PET-MAD-S 1.6 (machine-learned potential) run on orthorhombic KLaAs (space group Imm2, No. 44) finished: atomic volume = 30.8 Å³/atom
GW (G0W0 from HSE06) run on monoclinic ordered GeSe0.25Te0.75 (space group Pm, No. 6), -1.6% axial strain in the [100] direction finished: calculated bandgap = 0.37 eV
r2SCAN run on cubic perovskite BaFeO3, +1.2% axial strain in the [111] direction finished: N(E) within ~0.2 eV of EF = 0.131 states/eV per atom, spin polarization near the Fermi level = 73.39 %, highest spin moment of any atom = 3.464 μB, ΔE vs. the undeformed cell = 1.413 meV per atom, tension-positive uniaxial stress = 3.355 GPa
r2SCAN+D3(BJ) run on C5Cl3BrOS (space group P21/c) (remark: doubtful) finished: harmonic average of the effective mass of holes over crystal directions = 7.743 m0
r2SCAN run on orthorhombic Cd5Ir6Al (space group Immm, No. 71) finished: N(E) within ~0.4 eV of EF = 0.733 states/eV per atom, arithmetic mean of the Voigt and Reuss shear moduli = 65.07 GPa, Hill-averaged Young's modulus = 174.2 GPa, Voigt-Reuss-Hill Poisson ratio ν_VRH = 0.339, longitudinal wave speed cL in a polycrystal = 4.216 km s⁻¹, polycrystalline shear wave velocity = 2.082 km s⁻¹
PBEsol run on monoclinic ordered Al0.25In0.75S (space group C2/m, No. 12), 50% unlike-species pairs, Cm ordering finished: harmonic average of the effective mass of holes over crystal directions = 0.411 m0, energy relative to the ordered Pm structure = -14.48 meV per atom
PBEsol run on Ruddlesden–Popper K3Cd2F7 (space group I4/mmm, No. 139) finished: atomic volume = 17.6 Å³/atom
SG4 run on monoclinic Zn4SeTe2S (space group Cm, No. 8), +0.8% axial strain in the [001] direction finished: electron effective mass m* = 0.11 m0
MACE-MPA-0 (machine-learned potential) run on CuAg2N (space group C2/m) (remark: without LO-TO splitting) finished: highest Γ-point phonon frequency = 447 cm-1
HSE06+D3 run on monoclinic Sc4S2TeSeCl4 (space group Cm, No. 8) finished: calculated minimum direct energy gap = 1.783 eV
rVV10 run on monoclinic C5H10F6N2O4Se2 (space group P2_1/c, No. 14) finished: volumetric mass density = 2.173 g/cc, ⟨dNN⟩ = 1.299 Å, unit cell dimension a = 7.271 Å, b = 14.94 Å, unit cell dimension c = 12.71 Å, β angle of the conventional unit cell = 106.1 deg
BEEF-vdW run on trigonal PbCd5S4Se2 (space group P3m1, No. 156) finished: electron effective mass m* = 0.18 m0
r2SCAN run on Ca2LaInS4 (space group Imma), Imma order with 46% unlike pairs finished: energy relative to the ordered P2/m structure = 0.032 meV per atom
SOGGA run on PtPd2NiGe4 (space group Pm) finished: E_form = -0.50 eV atom⁻¹
r2SCAN run on orthorhombic In5BP5Sb (space group Pmm2, No. 25) finished: volumetric mass density = 4.886 g/cc, ⟨dNN⟩ = 2.475 Å, unit cell dimension a = 4.009 Å, b = 4.089 Å, unit cell dimension c = 17.86 Å, mean distance between the boron site and the 4 closest atoms = 2.236 Å
SevenNet-0 (machine-learned potential) run on tetragonal Cu2ZnPbSe4 (space group I-42m, No. 121) finished: E_form = -0.34 eV atom⁻¹
WC run on cubic MgAuSb (space group F-43m, No. 216), (001)-plane biaxial strain: -2% finished: N(E) within ~0.2 eV of EF = 0.175 states/eV per atom, Fermi velocity averaged over the Fermi surface = 6.993 10⁵ m/s
PBEsol run on NiRh7Pd2 (space group C2), -0.8% biaxial strain in the (001) plane finished: N(E) within ~0.2 eV of EF = 1.562 states/eV per atom, spin polarization near the Fermi level = -0.78 %, highest spin moment of any atom = 0.129 μB, ΔE vs. the undeformed cell = 2.909 meV per atom, average in-plane normal stress (+ tensile, − compressive) = -4.552 GPa
r2SCAN+rVV10 run on tetragonal Y3Pd2Cd (space group P4/mmm, No. 123) finished: N(E) within ~0.2 eV of EF = 0.609 states/eV per atom
LDA run on monoclinic Pb2Zn2STe3 (space group C2/m, No. 12) (remark: doubtful: it includes the strain energy of another functional's geometry) finished: E_form = -0.21 eV atom⁻¹
PBEsol run on ScPd6Si2 (space group P-62m) finished: N(E) within ~0.2 eV of EF = 0.266 states/eV per atom, arithmetic mean of the Voigt and Reuss shear moduli = 44.38 GPa, Hill-averaged Young's modulus = 122.6 GPa, elastic constant C11 = 248.9 GPa, elastic constant C12 = 181.8 GPa, elastic constant C13 = 140.8 GPa
PET-MAD-S 1.6 (machine-learned potential) run on trigonal Cd4Zn2Se5Te (space group P3m1, No. 156) (remark: without LO-TO splitting) finished: highest Γ-point phonon frequency = 222 cm-1
LDA run on Ga2Al3P5 (space group R3m), +3.6% uniaxial strain along [11-20] finished: electron effective mass m* = 0.36 m0
r2SCAN run on tetragonal Ti5WCo4 (space group P4/mmm, No. 123) finished: atomic volume = 13.5 Å³/atom
HSE06 run on PtAuAs2 (space group P-3m1) finished: E_form = -0.14 eV atom⁻¹
PBEsol run on monoclinic CdHg3Mg4S2Se6 (space group Cm, No. 8), +2% axial strain in the [010] direction (remark: doubtful: the gap is so narrow that the bands may be inverted) finished: harmonic average of the effective mass of holes over crystal directions = 0.136 m0
GLLB-SC run on monoclinic As2Se3 (space group C2/m, No. 12), under 4.5 GPa pressure finished: electron effective mass m* = 0.21 m0; vs experiment: As2Se3 (phase not stated) at ambient pressure: electron mass 0.36 m_e
r2SCAN+rVV10 run on Fe3Ga2Si4 (space group Cmcm) (remark: doubtful: it includes the strain energy of another functional's geometry) finished: E_form = -0.16 eV atom⁻¹
vdW-DF run on NiPtAl2 (space group P4/mmm) finished: calculated bandgap = 0.00 eV
rMGGAC run on hexagonal CsRbLa2O4 (space group P-6m2, No. 187), -3% axial strain in the [1-100] direction finished: median energy of optical transitions = 9.387 eV
rSCAN run on Y2CoNi (space group P4/mmm) finished: magnetic moment = 0.19 Bohr magnetons per atom
PBEsol run on orthorhombic BaCaTi2O6 (space group Pmm2, No. 25) finished: calculated bandgap = 2.16 eV